Ni(cyclo[CCHCHCHCH])(NO) adsorbed on Ni/Si-terminated NiSi(111) / rev-vdW-DF2 (remark: some starts fell apart, so it may be short-lived) / adsorbate net charge from Bader charge analysis: -2.67 e / ΔΦ (after minus before adsorption) at one adsorbate per 1.16 nm²: -0.50 eV / harmonic ν_max of the adsorbate: 3153 cm^-1